First-principles data

Ga3AlP2As2 in Cm, (010) surface, 7.9 Å film / HSE06@PBE / calculated minimum direct energy gap 2.251 eV
(10$\bar{1}$0)-oriented trigonal RuIr surface in P$\bar{3}$m1, 7.0 Å slab / PBE / workfunction 4.84 eV
cubic CdZnGa$_{4}$O$_{8}$ in F$\bar{4}$3m, Cd$_\text{Ga}^{0}$ defect, 28 atoms per supercell / LDA (remark: doubtful: the moment doesn't fit the electron count, so bands are partly filled on this k-mesh) / total spin magnetic moment of the cell 0.519 μB / largest local magnetic moment (spin contribution) 0.131 μB
BiSb$_{3}$Se$_{3}$Te$_{3}$, 2D form / PBEsol (remark: doubtful) / E$_{vac}$ − E$_{CBM}$ 4.39 eV